Compound & Symmetry & System & Method & Lattice thermal conductivity (a) [W/(m K)] & Lattice thermal conductivity (b) [W/(m K)] & Lattice thermal conductivity (c) [W/(m K)] \\
\hline
orthorhombic LaBiAl2O6 & Imm2 & for T = 600 K & r2SCAN meta-GGA & 2.8 & 2.6 & 2.6 \\